According to r2SCAN+SOC, C14 MgIr2 has a density of states within about 0.4 eV of the Fermi energy of 0.674 states/eV per atom.
At the DFT-r2SCAN level, Ga2 V1 Zr6 in P-62m, no. 189 (remark: doubtful: it relaxed to a cell whose proportions differ from the given one's by over 8%) shows an elastic constant C33 of 110.1 GPa, an elastic constant C44 of 63.20 GPa, a Poisson's ratio (Voigt–Reuss–Hill average) of 0.341, a longitudinal wave velocity of the polycrystalline aggregate of 4.857 km/s, a transverse acoustic velocity vT in polycrystalline form of 2.385 km/s and a Debye temperature ΘD from the average sound velocity of 290.9 K.
According to MS-PBEl, a lead-on-antimony substitution (PbSb) in Ca5 Sb3 in P63/mcm, no. 193 (1/12 substitution) (remark: doubtful: it includes the strain energy of another functional's geometry) has a ΔE_sub of 1.03 eV.
At the rMS-RPBEl level, Ti12Al6C5N in P-31m shows a density of states within about 0.4 eV of the Fermi energy of 0.391 states/eV per atom and an E_mix (ref. Ti2AlN and Ti2AlC, both P63/mmc) of -5.624 meV atom⁻¹.
According to DFT-PBEsol, Co1 Cu3 Mn4 Zn8 in Fmmm, no. 69 has a net magnetization of 0.80 μB per atom.
At the GAM level, Ta4TiC5 in Immm shows a density of states within about 0.2 eV of the Fermi energy of 0.298 states/eV per atom.
According to MACE-MPA-0 (machine-learned potential), Na2 Se4 Ta1 V1 in P-6m2, no. 187 has a wavenumber of the lowest-lying optical phonon at the Brillouin zone centre (negative if imaginary) of 34.83 cm^-1.
At the DFT-PBEsol level, the (11-20) surface of Ac1 Cs1 S2 in R3m, no. 160 (slab thickness = 6.6 Å) shows an ionization potential (IP) of 3.87 eV.
According to HISS, a (001)-oriented film of Ca3 Ga1 In1 (~8 Å thick ({110} of the parent tetragonal lattice), outermost Ca replaced by Ba) has a vacuum work function of 2.41 eV.
At the DFT-PBEsol level, Rh1 Ru1 Zr4 in P4/mmm, no. 123 shows an average volume per atom of 18.5 Å³ per atom.
According to MS-PBEl, the (110) surface of RbAgC2 in P4/mmm (18.9 Å film) (remark: doubtful: it includes the strain energy of another functional's geometry) has a γ_surf of 0.11 J m-2.
At the DFT-PBEsol level, Hf4Si4Te3S in I4mm shows a ΔEf of -0.86 eV atom⁻¹.